Computed values

At the DFT-r2SCAN level, Al1 N3 Sc2 in C2/m shows a bulk modulus of 182 GPa. At the r2SCAN+U level, B1 La24 O48 V7 in Pm shows a bulk modulus of 117 GPa. According to r2SCAN+U, Mn15 O16 in Immm has a bulk modulus of 148 GPa. According to DFT-r2SCAN, Be1 Na2 Se4 Si1 in C2 has a bulk modulus of 34 GPa. According to r2SCAN+rVV10, HgBiAs in P3m1 has a bulk modulus of 29 GPa. According to DFT (LDA), Ga1 In1 O3 in Pnma has a bulk modulus of 209 GPa. At the r2SCAN+rVV10 level, La2 Mg1 O2 Se2 in P4_2/nmc shows a bulk modulus of 71 GPa. At the r2SCAN+D4 level, (C16H17ONSe)(C16H17O2N) in P1 shows a bulk modulus of 9 GPa. At the r2SCAN+rVV10 level, As1 Cd1 La1 Se1 in P3m1 shows a bulk modulus of 59 GPa. According to r2SCAN+U, CrSiO3 in Pnma has a bulk modulus of 159 GPa. According to DFT-r2SCAN, A-type Gd2O3 has a bulk modulus of 145 GPa. Measurements on Gd2O3 (C-type cubic, Ia-3) find a bulk modulus of 118 GPa (Birch-Murnaghan fit with B0' = 13.9, high-pressure XRD). At the DFT-r2SCAN level, Na2ZnNiO4 in P4122 shows a bulk modulus of 135 GPa. At the DFT-r2SCAN level, Al3 Ga1 O6 in Cm shows a bulk modulus of 199 GPa. According to DFT-r2SCAN, Ga2 Nb1 in Cmmm has a bulk modulus of 139 GPa. According to DFT-r2SCAN, LiCu3Sn2O6 in C2/m has a bulk modulus of 112 GPa. According to DFT-r2SCAN, Ta2Nb2WRe3 in Pn-3m has a bulk modulus of 279 GPa. At the r2SCAN+U level, Bi1 Co1 O3 in R-3 shows a bulk modulus of 36 GPa. According to r2SCAN+rVV10, Ir3 Mo3 Os1 in P6_3/m has a bulk modulus of 347 GPa. At the r2SCAN+rVV10 level, Br4 Cd1 Pb1 in P2/c shows a bulk modulus of 27 GPa. At the DFT-r2SCAN level, FeGa in Pnma shows a bulk modulus of 123 GPa. At the DFT-r2SCAN level, Ba3 Ge4 in Cmcm shows a bulk modulus of 35 GPa. At the DFT-r2SCAN level, Ba4 Ce4 O13 in Pm shows a bulk modulus of 116 GPa. According to DFT-r2SCAN, SrZrVGeO in P4/nmm has a bulk modulus of 121 GPa. According to DFT-r2SCAN, Al4 F25 H7 Li20 in Cm has a bulk modulus of 46 GPa.